Crystal & Case & Theory & Electron affinity χ [eV] \\
\hline
MoS$_2$ & two-dimensional (2D) nanosheet & PBEsol & 4.15 \\
WTe$_2$ & two-dimensional (2D) nanosheet & HSE06@PBE & 3.08 \\